Computed values

Crystal, Symmetry, System, Method, Remark, Defect formation energy [eV]
LaZr₂Ir₂, I4/mmm, "Irᵢ[0], 25-atom cell, from the pure elements", HSE, doubtful: it includes the strain energy of another functional's geometry, -0.49
Ca₂RhPt₃Ga₄, P4̄m2, "V_Pt[0] (4-fold site), 30-atom cell, from the pure elements", PET-MAD-S 1.6 (machine-learned potential), -, 2.06
SrAu₄Zn₆, P6̄m2, "V_Zn[0] (11-fold site), 33-atom cell, from the pure elements", SevenNet-l3i5 (machine-learned potential), -, 0.70
LaZrTe₃, C2/m, "V_Te[0] (3-fold site), 30-atom cell, from the pure elements", DFT-LDA, doubtful: it includes the strain energy of another functional's geometry, 3.83
Cu2AsO4, I41/amd, "neutral Cu vacancy, 28-atom cell, from the pure elements", r²SCAN, -, -0.08
Ba6PdAu2Ag, R3, "neutral Ag-on-Au antisite (next to 6 Ba and 1 Pd), 30-atom cell, from the pure elements", HSE, doubtful: it includes the strain energy of another functional's geometry, 1.09
Nb2RuSi2, C2/m, "neutral H interstitial, 30-atom cell, from the pure elements", TM, doubtful: it includes the strain energy of another functional's geometry, -0.43
SrMg2Ag2Sn2, R-3m, "neutral Sn interstitial, 28-atom cell, from the pure elements", r²SCAN, -, 1.48
Sr₂Ga₃, Cmcm, "Hᵢ[0], 50-atom cell, Sr-rich", r2SCAN+SOC, doubtful: it includes the strain energy of another functional's geometry, -0.27
MgPt6Sn, P4/mmm, "neutral Mg vacancy, 32-atom cell, from the pure elements", HSE, doubtful: it includes the strain energy of another functional's geometry, 3.99
bismuth monoiodide, P1̄, "V_Bi[0] (site 4 of 4), 32-atom cell, Bi-rich", DFT-LDA, doubtful: it includes the strain energy of another functional's geometry, 1.40
PbVAsO6, P312, "neutral O vacancy, 27-atom cell, from the pure elements", AM05, doubtful: it includes the strain energy of another functional's geometry, 2.97
CoAl2, P4/mmm, "neutral Al vacancy, 24-atom cell, Al-rich", r2SCAN+rVV10, -, 2.35
Y3In4, R-3, "neutral B interstitial, 28-atom cell, Y-rich", DFT-LDA, doubtful: it includes the strain energy of another functional's geometry, 0.97
Zr₄AuGa, P4/mcc, "Gaᵢ[0], 24-atom cell, from the pure elements", r2SCAN+SOC, -, 1.42
Pt₉Pd₂Au, P4/mmm, "Pd_Pt[0] (site 2 of 4), 24-atom cell, from the pure elements", r²SCAN, -, -0.06